Computed values

With r²SCAN+rVV10 shifted to the HSE06 gap, we obtain for trigonal TlYMgBr₆ in P3̄1c, trigonal a long-wavelength limit of the optical refractive index n∞ of 1.89, an optical permittivity ε_opt of 3.57, an optical constant n at 589 nm of 1.94, a birefringence in the long-wavelength limit of 0.004, a birefringence (λ = 589 nm) of 0.004 and an Abbe number of 24.
With r²SCAN shifted to the HSE06 gap, we obtain for cubic Am₂Sn₂O₇ in Fd3̄m, cubic a long-wavelength limit of the optical refractive index n∞ of 2.09, an optical permittivity ε_opt of 4.36, an optical constant n at 589 nm of 2.20, an absorption threshold for vertical transitions at α = 1 μm⁻¹ of 2.59 eV, a theoretical energy difference ΔE (absorption onset minus band gap) of 0.09 eV and an absorption threshold for vertical transitions at α = 10 μm⁻¹ of 2.83 eV.
With r²SCAN shifted to the HSE06 gap, we obtain for KCu3F8 in C2/m a long-wavelength limit of the optical refractive index n∞ of 1.80, an optical permittivity ε_opt of 3.24, an optical constant n at 589 nm of 1.94, a birefringence in the long-wavelength limit of 0.278, a birefringence (λ = 589 nm) of 0.402 and an absorption threshold for vertical transitions at α = 1 μm⁻¹ of 2.70 eV.
Calculations on tetragonal CsCdBr₂F in P4/mmm, tetragonal with r²SCAN+rVV10 shifted to the HSE06 gap yield a long-wavelength limit of the optical refractive index n∞ of 1.83, an optical permittivity ε_opt of 3.33, an optical constant n at 589 nm of 1.87, a birefringence in the long-wavelength limit of 0.123, a birefringence (λ = 589 nm) of 0.144 and an Abbe number of 26.
Calculations on orthorhombic ordered CsNa₀.₅Li₀.₅Te in Ibam, orthorhombic with r²SCAN+rVV10 shifted to the HSE06 gap yield a long-wavelength limit of the optical refractive index n∞ of 2.09, an optical permittivity ε_opt of 4.37, an optical constant n at 589 nm of 2.22, a birefringence in the long-wavelength limit of 0.005, a birefringence (λ = 589 nm) of 0.012 and an Abbe number of 11.
With r²SCAN+rVV10 shifted to the HSE06 gap, we obtain for trigonal Na₂SnAs₂Se₆ in P3̄, trigonal a long-wavelength limit of the optical refractive index n∞ of 2.88, an optical permittivity ε_opt of 8.30, an optical constant n at 589 nm of 3.32, a birefringence in the long-wavelength limit of 0.369, a birefringence (λ = 589 nm) of 0.628 and an absorption threshold for vertical transitions at α = 1 μm⁻¹ of 1.64 eV.
Calculations on CsZnI3 in Cmc21 with r²SCAN shifted to the HSE06 gap + spin-orbit coupling yield a long-wavelength limit of the optical refractive index n∞ of 1.95, an optical permittivity ε_opt of 3.80, an optical constant n at 589 nm of 2.01, a birefringence in the long-wavelength limit of 0.068, a birefringence (λ = 589 nm) of 0.081 and an Abbe number of 20.
With r²SCAN+rVV10 shifted to the HSE06 gap, we obtain for orthorhombic Ba₃AsP in Cmmm, orthorhombic a long-wavelength limit of the optical refractive index n∞ of 2.91, an optical permittivity ε_opt of 8.48, an optical constant n at 589 nm of 3.08, a birefringence in the long-wavelength limit of 0.195, a birefringence (λ = 589 nm) of 0.230 and an absorption threshold for vertical transitions at α = 1 μm⁻¹ of 0.70 eV.
With r²SCAN shifted to the HSE06 gap, we obtain for monoclinic HoPtF₇ in P2₁/c, monoclinic a long-wavelength limit of the optical refractive index n∞ of 1.63, an optical permittivity ε_opt of 2.65, an optical constant n at 589 nm of 1.65, a birefringence in the long-wavelength limit of 0.012, a birefringence (λ = 589 nm) of 0.012 and an Abbe number of 48.
With r²SCAN+rVV10 shifted to the HSE06 gap, we obtain for orthorhombic CdTe in Pmmn, orthorhombic a long-wavelength limit of the optical refractive index n∞ of 2.79, an optical permittivity ε_opt of 7.81, an optical constant n at 589 nm of 3.28, a birefringence in the long-wavelength limit of 0.053, a birefringence (λ = 589 nm) of 0.128 and an absorption threshold for vertical transitions at α = 1 μm⁻¹ of 1.76 eV. As measured, CdTe (F-43m) has a refractive index of 2.75 (below the absorption edge). As measured, CdTe (phase not stated) has an electronic permittivity of 7.2 (single crystal, 80 K, polished on pitch, infrared reflectivity).
Calculations on C14H20Br2O2 in P21/c with r²SCAN+rVV10 shifted to the HSE06 gap yield a long-wavelength limit of the optical refractive index n∞ of 1.72, an optical permittivity ε_opt of 2.95, an optical constant n at 589 nm of 1.75, a birefringence in the long-wavelength limit of 0.038, a birefringence (λ = 589 nm) of 0.040 and an Abbe number of 27.
Calculations on orthorhombic Rb₅Tl₃O in Cmcm, orthorhombic with r²SCAN shifted to the HSE06 gap yield a long-wavelength limit of the optical refractive index n∞ of 3.70, an optical permittivity ε_opt of 13.7, an optical constant n at 589 nm of 2.25, a birefringence in the long-wavelength limit of 0.973, a birefringence (λ = 589 nm) of 1.499 and an absorption threshold for vertical transitions at α = 1 μm⁻¹ of 0.80 eV.